According to r2SCAN+rVV10, P63/mmc Ru(10-11) on P42/nmc HfO2(001), fit 2 has a shortest interatomic distance across the interface of 2.02 Å and a dipole-induced potential shift at the interface of 0.211 eV.
At the DFT-r2SCAN level, cubic scandium indium oxide (Sc₃InO) [No. 221] shows an exothermicity of the reaction with Mg(s) of 0.00 eV per Mg atom and a mass of Mg taken up in step 1 relative to initial sample mass of 0.0 %.
According to r2SCAN+rVV10 with HSE06 band edges, P63mc ZnO(11-20) on I-42d AgAlTe2(101) has a valence band offset ΔE_v (positive if lower in AgAlTe₂) of -1.93 eV and a conduction band offset ΔE_c (positive if lower in AgAlTe₂) of -1.37 eV.
According to DFT-HSE06, MgVSiO4 [Imma] has a calculated E_g^dir of 4.10 eV.
According to DFT-r2SCAN, monoclinic gallium titanium oxide (Ga₂Ti₇O₆) [No. 12] has a calculated VBM–CBM gap of 0.00 eV.
At the r2SCAN+rVV10 level, 3C-Ag(110) on orthorhombic BaMgF₄(010) (remark: this method failed a lab check: work of separation) shows a work of separation W_sep of 0.506 J m⁻².
At the r2SCAN+rVV10 level, trigonal TiSe₂(0001) on cubic YZn(110) shows a work of separation W_sep of 1.88 J m⁻², a shortest interatomic distance across the interface of 2.55 Å and a contact potential across the interface of 1.76 eV.
At the r2SCAN+rVV10 level, cubic AlP(110) on orthorhombic SiS₂(010) shows a work of separation W_sep of 0.155 J m⁻², a shortest interatomic distance across the interface of 3.61 Å and a dipole-induced potential shift at the interface of 0.0762 eV.
According to r2SCAN+rVV10, Fm-3m KCl(100) on Fm-3m PbSe(100) has a work of separation W_sep of 0.445 J m⁻², a shortest interatomic distance across the interface of 3.27 Å and a dipole-induced potential shift at the interface of -0.778 eV.
According to r2SCAN+rVV10, cubic MgSe(100) on tetragonal Ga₂AsP(001) [zincblende (100)] has a work of separation W_sep of 1.00 J m⁻², a shortest interatomic distance across the interface of 2.64 Å and a dipole-induced potential shift at the interface of -0.757 eV.
At the r2SCAN+rVV10 level, the VN(100)–single-layer GeSe interface shows a W_ad (unrelaxed) of 0.912 J m⁻², an interfacial separation d_int of 2.72 Å, a WF of the contact of 3.80 eV and a change in vacuum level upon adsorption of the 2D material of -0.0719 eV.
At the r2SCAN+rVV10 with HSE06 band edges level, the face-centered cubic Pt(100)/ReO3-type UO₃(100) contact (remark: this method failed a lab check: a barrier's change between two metals on one substrate) shows a φ_Bn of 0.347 eV and a φ_Bp of 1.99 eV.
At the r2SCAN+rVV10 level, cubic BaS(100) on cubic CdTe(100) shows a work of separation W_sep of 0.597 J m⁻², a shortest interatomic distance across the interface of 2.58 Å and a dipole-induced potential shift at the interface of -1.55 eV.
According to r2SCAN+rVV10, tetragonal SnO₂(101) on monoclinic Nb₂O₅(100) has a work of separation W_sep of 3.12 J m⁻², a shortest interatomic distance across the interface of 2.07 Å and a dipole-induced potential shift at the interface of -0.133 eV.
According to r2SCAN with HSE06 band edges, ZrSi2 on ZnS(110) (remark: this method failed a lab check: a barrier's change between two contacts on one III–V crystal; this method failed a lab check: a barrier's change between two nitrides or other such compounds on Si or Ge) has a φ_Bn of 1.16 eV and a φ_Bp of 2.19 eV.
At the r2SCAN+rVV10 with HSE06 band edges level, the cubic CuCl(100)/cubic LaAlO₃(100) heterojunction, coincidence cell 3 shows a valence band offset ΔE_v (positive if lower in LaAlO₃) of 1.88 eV and a conduction band offset ΔE_c (positive if lower in LaAlO₃) of -0.622 eV.